When Al3N2As (space group Cmc2_1, orthorhombic) (+2.25% biaxial strain parallel to (001), zero out-of-plane strain) is calculated with DFT (r2SCAN) (remark: doubtful), the hole effective mass mh* harmonically averaged over directions is 1.036 m0. When ordered In0.5Al0.5Se (space group I-42d, tetragonal) (at p = 1 GPa) is calculated with DFT-PBEsol, the hole effective mass mh* harmonically averaged over directions is 0.414 m0. When Rb2HfCl4Br2 (space group C2/m, monoclinic) (at the lattice parameters of Cs2HfCl4Br2) is calculated with DFT (r2SCAN) (remark: doubtful), the hole effective mass mh* harmonically averaged over directions is 3.173 m0. When Mg3Zn3S4Se2 (space group P3m1) is calculated with M11-L, the hole effective mass mh* harmonically averaged over directions is 0.607 m0. We ran DFT (LDA) on C7H6ClN3O4S2 (space group P1, triclinic) ((001)-plane biaxial strain: +0.5%) (remark: doubtful) and found that its hole effective mass mh* harmonically averaged over directions is 6.379 m0. We ran DFT-PBEsol on wurtzite zinc monoselenide (space group P6_3mc, hexagonal) (uniaxial strain ∥ [1-100]: -2.25%, transverse dimensions constant) and found that its hole effective mass mh* harmonically averaged over directions is 0.272 m0, its strain energy is 3.784 meV atom⁻¹ and its uniaxial stress (+ tensile, − compressive) is -2.436 GPa. In experiments on unstrained ZnSe (F-43m), the hole mass is 0.6 m_e (density-of-states). We ran rMS-RPBEl on lithium tetraselenophosphate (space group Pmn2_1, orthorhombic) (-2.4% biaxial strain parallel to (010), zero out-of-plane strain) (remark: doubtful) and found that its hole effective mass mh* harmonically averaged over directions is 1.303 m0. When Cd3HgSeS3 (space group P1) is calculated with DFT-PBEsol, the hole effective mass mh* harmonically averaged over directions is 0.129 m0 and the configurational energy (Amm2 ordering taken as zero) is 1.924 meV atom⁻¹.